First-principles data

1. TlAgZn7Be7S16 [Cm]: r2SCANh E_f -0.95 eV per atom
2. Au2AlO2 [R-3m]: r2SCAN density 12.41 g/cc, cohesive energy 4.71 eV per atom, total density of states (TDOS) at E_F 0.10 per eV per atom